Formula; Space group; Theory; Theoretical band gap [eV]; expt.
CdS; P3121; HSE06; 1.61; CdS (hexagonal, P63mc): band gap = 2.42 eV